Calculated properties

With r2SCAN, we obtain for the Σ59 (553)[1-10] symmetric tilt grain boundary in rock-salt TiC (remark: not checked against measurements) a work of decohesion to relaxed, pristine free surfaces of 7.38 J/m² and a bulk W_sep on the GB planes of 9.89 J/m².

Calculations on the Σ13 (320)[001] symmetric tilt grain boundary in β-Sn with r2SCAN (remark: not checked against measurements; r2SCAN puts another bulk phase lower; may depend on the cell's size) yield a work of decohesion to relaxed, pristine free surfaces of 0.75 J/m².

With r2SCAN, we obtain for the Σ3 (774)/(558)[1-10] asymmetric tilt grain boundary in bcc Nb (remark: not checked against measurements; may depend on the cell's size) a work of decohesion to relaxed, pristine free surfaces of 3.79 J/m².

Calculations on the Σ19 (532)[-111] symmetric tilt grain boundary in fcc Al with r2SCAN (remark: not checked against measurements) yield a work of decohesion to relaxed, pristine free surfaces of 1.51 J/m² and a bulk W_sep on the GB planes of 2.16 J/m².

With r2SCAN, we obtain for the Σ7 (0001) twist grain boundary in hcp Zr (remark: not checked against measurements; r2SCAN puts another bulk phase lower) a work of decohesion to relaxed, pristine free surfaces of 3.08 J/m².

With r2SCAN, we obtain for the Σ3 ATGB with boundary planes (11-1) and (-1-15) and tilt axis [1-10] in cubic rock-salt TiN (remark: not checked against measurements; a lower structure may exist) a work of decohesion to relaxed, pristine free surfaces of 3.31 J/m².

With r2SCAN, we obtain for the Σ99 (771)[1-10] symmetric tilt grain boundary in diamond-cubic Si (remark: not checked against measurements; a lower structure may exist; may depend on the cell's size) a work of decohesion to relaxed, pristine free surfaces of 2.96 J/m².

Calculations on the (201) TB in β-Ga2O3 with r2SCAN (remark: not checked against measurements; may depend on the cell's size) yield a work of decohesion to relaxed, pristine free surfaces of 2.16 J/m².